Calculated properties

Formula & Symmetry & Case & Theory & Strain-induced change in total energy [meV/atom] & Longitudinal stress in uniaxial tension (+) or compression (−) [GPa] \\
\hline
Hf$_2$SnSSe$_5$ & Cm & uniaxial [010] strain of +1% & rVV10 & 0.715 & 0.883 \\